Within rev-vdW-DF2, the formation of SiI* and an adsorbed chlorine atom from SiClI* on silicon-terminated C49-type TiSi2(021) (Miller indices for a < c < b) (remark: the saddle has no imaginary mode on a rigid slab; the surface itself rearranges) is found to have a Cl–Si distance in the transition state, breaking bond of 2.51 Å, a net Bader charge of the adsorbate at the transition state of -0.59 e and a ZPE correction to Ea,fwd of -0.01 eV.